First-principles data

We ran r2SCAN meta-GGA on dibarium silicide (Ba₂Si) (space group P6̄2m) and found that its real part of the dielectric constant at a wavelength of 633 nm is 2.8 and its imaginary relative permittivity (2nk) at 633 nm is 18.
When AgMgSc (space group Pnma) is calculated with r2SCAN meta-GGA, the real part of the dielectric constant at a wavelength of 633 nm is -10 and the imaginary relative permittivity (2nk) at 633 nm is 11.
When NbV6W5 (space group Immm) is calculated with r2SCAN meta-GGA, the real part of the dielectric constant at a wavelength of 633 nm is 3.0 and the imaginary relative permittivity (2nk) at 633 nm is 25.
We ran r2SCAN meta-GGA on MgScZn₄ (space group P6/mmm) and found that its real part of the dielectric constant at a wavelength of 633 nm is -3.9 and its imaginary relative permittivity (2nk) at 633 nm is 18.
When AsGaNi₆ (space group P4/mmm) is calculated with r2SCAN meta-GGA, the real part of the dielectric constant at a wavelength of 633 nm is -16 and the imaginary relative permittivity (2nk) at 633 nm is 29.
We ran r2SCAN meta-GGA on Ti2Rh5Ga (space group Pbam) and found that its real part of the dielectric constant at a wavelength of 633 nm is 19 and its imaginary relative permittivity (2nk) at 633 nm is 36.
When LaRh₂Si₂ (space group P4/nmm) is calculated with r2SCAN meta-GGA, the real part of the dielectric constant at a wavelength of 633 nm is -2.1 and the imaginary relative permittivity (2nk) at 633 nm is 14.
When Al₈W₃ (space group C2/m) is calculated with r2SCAN meta-GGA, the real part of the dielectric constant at a wavelength of 633 nm is 24 and the imaginary relative permittivity (2nk) at 633 nm is 16.
We ran r2SCAN meta-GGA on NiSbAs (space group Pmn21) and found that its real part of the dielectric constant at a wavelength of 633 nm is 6.2 and its imaginary relative permittivity (2nk) at 633 nm is 35.
We ran r2SCAN meta-GGA on HfTiRh2 (space group P4/mmm) and found that its real part of the dielectric constant at a wavelength of 633 nm is 2.0 and its imaginary relative permittivity (2nk) at 633 nm is 22.
We ran r2SCAN meta-GGA on GaPd₅Pt₆ (space group Immm) and found that its real part of the dielectric constant at a wavelength of 633 nm is -19 and its imaginary relative permittivity (2nk) at 633 nm is 22.
When TmAsSe (space group Pnma) is calculated with r2SCAN meta-GGA, the real part of the dielectric constant at a wavelength of 633 nm is 0.85 and the imaginary relative permittivity (2nk) at 633 nm is 14.
When Ag₂Ca₃Sn₃ (space group Cmcm) is calculated with r2SCAN meta-GGA, the real part of the dielectric constant at a wavelength of 633 nm is 5.2 and the imaginary relative permittivity (2nk) at 633 nm is 20.
When BNSn₂Ti₄ (space group P3̄m1) is calculated with r2SCAN meta-GGA, the real part of the dielectric constant at a wavelength of 633 nm is 6.2 and the imaginary relative permittivity (2nk) at 633 nm is 23.
When Y6Mg23Sb (space group Fm-3m) is calculated with r2SCAN meta-GGA, the real part of the dielectric constant at a wavelength of 633 nm is -8.9 and the imaginary relative permittivity (2nk) at 633 nm is 21.
We ran r2SCAN meta-GGA on Pt₂RuY₅ (space group Pbam) and found that its real part of the dielectric constant at a wavelength of 633 nm is -0.21 and its imaginary relative permittivity (2nk) at 633 nm is 16.
When AlGa₃Pd₄Sr₂ (space group P4̄m2) is calculated with r2SCAN meta-GGA, the real part of the dielectric constant at a wavelength of 633 nm is -12 and the imaginary relative permittivity (2nk) at 633 nm is 11.
We ran r2SCAN+rVV10 on As₅La₆Se (space group C2/m) and found that its real part of the dielectric constant at a wavelength of 633 nm is 9.5 and its imaginary relative permittivity (2nk) at 633 nm is 7.6.
We ran r2SCAN meta-GGA on B₄Co₄N₃Y₃ (space group I4/mmm) and found that its real part of the dielectric constant at a wavelength of 633 nm is 2.9 and its imaginary relative permittivity (2nk) at 633 nm is 14.
We ran r2SCAN meta-GGA on NiRh₂Sn (space group I4/mmm) and found that its real part of the dielectric constant at a wavelength of 633 nm is -1.9 and its imaginary relative permittivity (2nk) at 633 nm is 28.
When La₄NPd (space group C2/c) is calculated with r2SCAN meta-GGA, the real part of the dielectric constant at a wavelength of 633 nm is -5.3 and the imaginary relative permittivity (2nk) at 633 nm is 14.
We ran r2SCAN meta-GGA on C₃OS₃Sc₈ (space group R3̄m) and found that its real part of the dielectric constant at a wavelength of 633 nm is 7.7 and its imaginary relative permittivity (2nk) at 633 nm is 5.4.
We ran r2SCAN meta-GGA on LaIr5P2 (space group Immm) and found that its real part of the dielectric constant at a wavelength of 633 nm is 7.6 and its imaginary relative permittivity (2nk) at 633 nm is 29.
When AgAu₄Cu₅ (space group P4/mmm) is calculated with r2SCAN meta-GGA, the real part of the dielectric constant at a wavelength of 633 nm is -9.8 and the imaginary relative permittivity (2nk) at 633 nm is 6.7.